Q: What does PBEsol give for lattice diffusion of Bi in Rh (remark: the same calculation in r2SCAN missed its lab check)?
A: The ΔE_sub of Bi relative to the most stable Bi state there is 0.00 eV and the relative stability of the Bi_Rh–V_Rh pair (energy above the most stable Bi state there) is 1.40 eV.